Q: What does WC give for a neutral Mo vacancy in NbMoO4 in I-4m2 (30-atom cell)?
A: The DOS within ~0.4 eV of EF is 0.438 states/eV per atom.

Task: estimate the BEEF-vdW result for the Pd_{Fe}[0] defect in FePtPd₂ in P4/mmm (32-atom cell).
Answer: DOS within ~0.4 eV of EF 0.994 states/eV per atom, spin polarization P close to the Fermi level -38.03 %, net spin magnetization integrated over the cell 29.84 μB and maximum spin magnetic moment on a single atom 3.227 μB

Task: estimate the r2SCAN+SOC result for the Sc_{Ti} defect in Mg₂TiPd₉ in P4/mmm (1 in 4).
Answer: DOS within ~0.4 eV of EF 0.798 states/eV per atom

Task: estimate the HISS result for the Geᵢ[0] defect in Ge₆Si₅C₃ in Cm (28-atom cell).
Answer: DOS within ~0.4 eV of EF 0.070 states/eV per atom

Task: estimate the r2SCAN+SOC result for the Cu_{Pt}[0] defect in Pt₂CuGa in I4/mmm (32-atom cell).
Answer: DOS within ~0.4 eV of EF 0.253 states/eV per atom

Q: What does DFT (r2SCAN) give for the Bᵢ[0] defect in PuOsB₄ in Cmmm (24-atom cell) (remark: not the ground state)?
A: The DOS within ~0.4 eV of EF is 0.414 states/eV per atom, the spin polarization P close to the Fermi level is 46.08 %, the net spin magnetization integrated over the cell is 17.63 μB and the maximum spin magnetic moment on a single atom is 4.688 μB.

Task: estimate the DFT (r2SCAN) result for the Ta_{Sc} defect in ScPt₂Zn₃ in P6/mmm (1 in 6).
Answer: DOS within ~0.4 eV of EF 0.441 states/eV per atom

Task: estimate the HSE06+D3(BJ) result for Hf₄Se₅Te₃ in P3m1 (remark: doubtful: the average over energy may be far from the value at the Fermi level itself, and can even change the other way).
Answer: DOS within ~0.4 eV of EF 0.101 states/eV per atom

Q: What does DFT (PBEsol) give for the S_{O} defect in Ru₄Cu₃O₁₂ in Im3̄ (1 in 24)?
A: The DOS within ~0.4 eV of EF is 0.711 states/eV per atom.

Task: estimate the DFT (PBEsol) result for the Nᵢ[0] defect in Pt₂PdSi₄ in R3̄m (28-atom cell).
Answer: DOS within ~0.4 eV of EF 0.325 states/eV per atom

Task: estimate the HSE03 result for Pb substituting for Ga in SrIrGaO6 in P312 (1 in 6) (remark: doubtful: this method may have relaxed the cell to another structure than the given one).
Answer: DOS within ~0.4 eV of EF 0.342 states/eV per atom

Q: What does HISS give for TaCr₂ in Fd3̄m?
A: The DOS within ~0.4 eV of EF is 0.513 states/eV per atom.

Task: estimate the DFT (PBEsol) result for the Si_{Al} defect in Ag₄Zn₂Al in Cmmm (1 in 4) (remark: doubtful).
Answer: DOS within ~0.4 eV of EF 0.270 states/eV per atom

Task: estimate the DFT (r2SCAN) result for the Al_{Ga} defect in CaAg₃Ga₂ in P6/mmm (1 in 12).
Answer: DOS within ~0.4 eV of EF 0.370 states/eV per atom

Q: What does hybrid DFT (HSE06) give for the Zn_{Ti} defect in r-TiAl₂ (1 in 8)?
A: The DOS within ~0.4 eV of EF is 0.334 states/eV per atom.

Q: What does hybrid DFT (HSE06) give for a neutral Ni vacancy (13-fold site) in Ni6In2C in P4/mmm (36-atom cell)?
A: The DOS within ~0.4 eV of EF is 0.413 states/eV per atom.

Q: What does DFT (r2SCAN) give for the Vac_{Zn}[0] defect (site 1 of 2) in BaSrZn₂ in R3m (28-atom cell)?
A: The DOS within ~0.4 eV of EF is 0.951 states/eV per atom.

Q: What does DFT (PBEsol) give for the Hf_{Zn}[0] defect in Hf₄ZnInN₂ in P6̄m2 (32-atom cell)?
A: The DOS within ~0.4 eV of EF is 0.449 states/eV per atom.

Task: estimate the r2SCAN+SOC result for the Au_{Mg} defect (next to 4 Ag and 4 Mg) in Mg₂LaAg in F4̄3m (1 in 16).
Answer: DOS within ~0.4 eV of EF 0.568 states/eV per atom

Q: What does hybrid DFT (HSE06) give for the Vac_{Al}[0] defect (site 3 of 3) in Ba₂GaAl₄Si₃ in P4̄m2 (40-atom cell)?
A: The DOS within ~0.4 eV of EF is 0.248 states/eV per atom.

Task: estimate the N12 result for Pd₂Pt₂Ni₄SiGe₃ in Pm.
Answer: DOS within ~0.4 eV of EF 0.232 states/eV per atom

Task: estimate the r2SCAN+SOC result for Yb₂AgAuIn₄ in Amm2.
Answer: DOS within ~0.4 eV of EF 2.628 states/eV per atom and mixing enthalpy with respect to Cmcm YbAuIn₂ and Cmcm YbAgIn₂ 4.116 meV/atom

Task: estimate the DFT (PBEsol) result for Hf substituting for Zr in ZrMoAl6 in P4/mmm (1 in 4).
Answer: DOS within ~0.4 eV of EF 0.408 states/eV per atom

Task: estimate the hybrid DFT (HSE06) result for the Cᵢ[0] defect in Si₃C₂Ge in Pmn2₁ (24-atom cell).
Answer: DOS within ~0.4 eV of EF 0.099 states/eV per atom